DFT results

Q: What does r²SCAN give for Ga6Pd7Hf4 in #229?
A: The σ_abs/V for a small spherical nanoparticle in water at λ = 400–700 nm is 15 μm²/μm³ and the σ_abs/V for a small spherical nanoparticle in water at λ = 700–1350 nm is 5.1 μm²/μm³.

Task: estimate the r²SCAN result for In2Cu2PdIrTi2 in #115.
Answer: σ_abs/V for a small spherical nanoparticle in water at λ = 400–700 nm 13 μm²/μm³ and σ_abs/V for a small spherical nanoparticle in water at λ = 700–1350 nm 4.4 μm²/μm³

Task: estimate the r²SCAN result for V3Cr3B4 in Amm2.
Answer: σ_abs/V for a small spherical nanoparticle in water at λ = 400–700 nm 11 μm²/μm³ and σ_abs/V for a small spherical nanoparticle in water at λ = 700–1350 nm 4.0 μm²/μm³

Q: What does r²SCAN+rVV10 give for La4SeBr5 in #12?
A: The σ_abs/V for a small spherical nanoparticle in water at λ = 400–700 nm is 33 μm²/μm³ and the σ_abs/V for a small spherical nanoparticle in water at λ = 700–1350 nm is 13 μm²/μm³.

Task: estimate the r²SCAN result for LaAg4Ga8 in I4/mmm.
Answer: σ_abs/V for a small spherical nanoparticle in water at λ = 400–700 nm 11 μm²/μm³ and σ_abs/V for a small spherical nanoparticle in water at λ = 700–1350 nm 2.6 μm²/μm³

Q: What does r²SCAN give for Pd2Zn13 in C2/m?
A: The σ_abs/V for a small spherical nanoparticle in water at λ = 400–700 nm is 11 μm²/μm³ and the σ_abs/V for a small spherical nanoparticle in water at λ = 700–1350 nm is 2.9 μm²/μm³.

Q: What does r²SCAN give for Ba2SrSbO6 in Fm-3m?
A: The σ_abs/V for a small spherical nanoparticle in water at λ = 400–700 nm is 0.55 μm²/μm³ and the σ_abs/V for a small spherical nanoparticle in water at λ = 700–1350 nm is 4.9 μm²/μm³.

Task: estimate the r²SCAN result for Au3AgAc2 in #25.
Answer: σ_abs/V for a small spherical nanoparticle in water at λ = 400–700 nm 42 μm²/μm³ and σ_abs/V for a small spherical nanoparticle in water at λ = 700–1350 nm 3.9 μm²/μm³

Q: What does r²SCAN give for AuRhLa2 in #38?
A: The σ_abs/V for a small spherical nanoparticle in water at λ = 400–700 nm is 18 μm²/μm³ and the σ_abs/V for a small spherical nanoparticle in water at λ = 700–1350 nm is 6.3 μm²/μm³.

Q: What does r²SCAN give for WCoRu2 in P4/mmm?
A: The σ_abs/V for a small spherical nanoparticle in water at λ = 400–700 nm is 6.7 μm²/μm³ and the σ_abs/V for a small spherical nanoparticle in water at λ = 700–1350 nm is 2.3 μm²/μm³.

Q: What does r²SCAN give for SnTi2S4 in #12?
A: The σ_abs/V for a small spherical nanoparticle in water at λ = 400–700 nm is 17 μm²/μm³ and the σ_abs/V for a small spherical nanoparticle in water at λ = 700–1350 nm is 9.1 μm²/μm³.

Task: estimate the r²SCAN result for Ir4Sr2Ge3As in #115.
Answer: σ_abs/V for a small spherical nanoparticle in water at λ = 400–700 nm 22 μm²/μm³ and σ_abs/V for a small spherical nanoparticle in water at λ = 700–1350 nm 5.3 μm²/μm³